Computed values

At the MACE-MPA-0 (machine-learned potential) level, La2NiO4 (I4/mmm) (+3.6% shear strain between [100] and [001]) (remark: not the ground state) shows a ΔE vs. the undeformed cell of 4.009 meV atom⁻¹ and a τ of 2.618 GPa.
At the PBEsol+D3(BJ) level, SbGaO2Se (P4mm) (-0.75% isotropic strain within the (001) plane) shows a ΔE vs. the undeformed cell of 1.396 meV atom⁻¹ and an average in-plane normal stress (+ tensile, − compressive) of -1.841 GPa.
At the SevenNet-l3i5 (machine-learned potential) level, ZrNi3Ge2Si2 (Pm) (+5.4% shear deformation between [010] and [100]) shows a ΔE vs. the undeformed cell of 6.069 meV atom⁻¹ and a τ of 2.441 GPa.
At the DFT-LDA level, L10 NiPt (+1.2% isotropic strain within the (100) plane) (remark: doubtful) shows a ΔE vs. the undeformed cell of 4.663 meV atom⁻¹ and an average in-plane normal stress (+ tensile, − compressive) of 5.093 GPa.
According to PET-OMAD-S (machine-learned potential), the lead cadmium sulfide Pb6CdS7 (I4/mmm) (-0.5% isotropic strain within the (001) plane) has a ΔE vs. the undeformed cell of 0.544 meV atom⁻¹ and an average in-plane normal stress (+ tensile, − compressive) of -0.704 GPa.
At the HISS+SOC level, the barium silver antimonide Ba3Ag2Sb4 (C2/m) (+1.5% shear deformation between [001] and [010]) shows a ΔE vs. the undeformed cell of 0.349 meV atom⁻¹ and a τ of 0.220 GPa.
At the GGA-PBEsol level, CdHg3Te4 (I-42m) (-2% biaxial strain in the (100) plane) shows a ΔE vs. the undeformed cell of 3.374 meV atom⁻¹ and an average in-plane normal stress (+ tensile, − compressive) of -0.808 GPa.
At the GGA-PBEsol level, Nb4W2Mo3 (P-3m1) (+1% biaxial strain in the (0001) plane, other dimensions held) shows a ΔE vs. the undeformed cell of 4.709 meV atom⁻¹ and an average in-plane normal stress (+ tensile, − compressive) of 5.174 GPa.
At the r2SCAN+D3(BJ) level, Ge2S2SeTe (Pm) (+1.5% biaxial strain parallel to (100), zero out-of-plane strain) (remark: doubtful) shows a ΔE vs. the undeformed cell of 4.786 meV atom⁻¹.
At the optB86b-vdW level, hexagonal La2O2S (P-3m1) (+4.5% isotropic strain within the (0001) plane) shows a ΔE vs. the undeformed cell of 38.91 meV atom⁻¹ and an average in-plane normal stress (+ tensile, − compressive) of 6.573 GPa.
According to PET-OMAD-S (machine-learned potential), intermetallic NiAl3 (Pmmm) (-2.4% biaxial strain parallel to (010), zero out-of-plane strain) has a ΔE vs. the undeformed cell of 14.22 meV atom⁻¹ and an average in-plane normal stress (+ tensile, − compressive) of -7.317 GPa.
According to PET-OMAD-S (machine-learned potential), a sheet of titanium tin selenide TiSn3Se8 (+0.75% in-plane uniaxial strain perpendicular to the shortest lattice vector) has a ΔE vs. the undeformed cell of 0.372 meV atom⁻¹ and an in-plane uniaxial stress (+ tensile, − compressive) of 0.388 N/m.
According to SevenNet-0 (machine-learned potential), intermetallic CuAl6 (I4/mmm) (-2.25% isotropic strain within the (001) plane) has a ΔE vs. the undeformed cell of 5.893 meV atom⁻¹ and an average in-plane normal stress (+ tensile, − compressive) of -2.815 GPa.
According to SevenNet-0+D3(BJ) (machine-learned potential), Cd3Zn5S6Te2 (P3m1) (+0.8% isotropic strain within the (0001) plane) has a ΔE vs. the undeformed cell of 0.912 meV atom⁻¹ and an average in-plane normal stress (+ tensile, − compressive) of 0.763 GPa.
At the r2SCAN+D3(BJ) level, In5Ga3Te4Se4 (P3m1) (-1.5% isotropic strain within the (0001) plane) shows a ΔE vs. the undeformed cell of 3.739 meV atom⁻¹ and an average in-plane normal stress (+ tensile, − compressive) of -1.296 GPa.
According to GGA-PBEsol, ZrIrGa5 (P4/mmm) (+2% biaxial strain in the (001) plane, other dimensions held) (remark: doubtful) has a ΔE vs. the undeformed cell of 10.25 meV atom⁻¹.
According to MS-B86bl, PbSnTeSe (Pmm2) (-1.5% uniaxial deformation along [100], cell otherwise fixed) has a ΔE vs. the undeformed cell of 1.624 meV atom⁻¹ and a σ (uniaxial, tension positive) of -1.013 GPa.
At the GGA-PBEsol level, Ba2Cu2AsSbF2 (P4mm) (-1.2% isotropic strain within the (001) plane) (remark: doubtful) shows a ΔE vs. the undeformed cell of 1.462 meV atom⁻¹.
At the PET-MAD-S 1.6 (machine-learned potential) level, wurtzite InSb (+3.38% shear deformation between [11-20] and [0001]) shows a ΔE vs. the undeformed cell of 2.072 meV atom⁻¹ and a τ of 0.561 GPa.
According to GGA-PBEsol, Pd7PbP2 (I4/mmm) (+2.4% biaxial strain in the (001) plane, other dimensions held) has a ΔE vs. the undeformed cell of 20.96 meV atom⁻¹ and an average in-plane normal stress (+ tensile, − compressive) of 8.428 GPa.
At the PET-MAD-S 1.6+D3(BJ) (machine-learned potential) level, Ag2CdSnTeS2Se (Cm) (uniaxial strain ε = +1.2% along [010]) shows a ΔE vs. the undeformed cell of 0.395 meV atom⁻¹ and a σ (uniaxial, tension positive) of 0.407 GPa.
According to MACE-MPA-0 (machine-learned potential), CuZn2P2O8 (P-1) (-2.4% biaxial strain in the (100) plane) has a ΔE vs. the undeformed cell of 5.442 meV atom⁻¹ and an average in-plane normal stress (+ tensile, − compressive) of -3.252 GPa.
At the CHGNet 0.3.0 (machine-learned potential) level, reidite (ZrSiO4) (+1.5% isotropic strain within the (110) plane) shows a ΔE vs. the undeformed cell of 5.102 meV atom⁻¹ and an average in-plane normal stress (+ tensile, − compressive) of 5.035 GPa.
At the r2SCAN+D3(BJ) level, TiZr3S4Se4 (P3m1) (uniaxial strain ε = -1% along [1-100]) shows a ΔE vs. the undeformed cell of 0.972 meV atom⁻¹ and a σ (uniaxial, tension positive) of -1.259 GPa.